Calculated properties

Formula & Case & Functional & Remark & Relative energy of the final state (zero = neutral passivated site alone + HF gas) [eV] \\
\hline
unsaturated bond on a Ga atom bonded to three N atoms, close to the interface of SiO2 on the polar faces of GaN & 0.7 Å into the GaN from interface 1, the Ga face, (0001), of GaN against SiO2, total charge 0, reaction: Ga-H + HF → Ga-F + H2 & r²SCAN+rVV10 & one path at one site in one model; the H2 is bound to the site; an end point may not be fully relaxed; the path dips below its end; not checked against measurements & -1.04 \\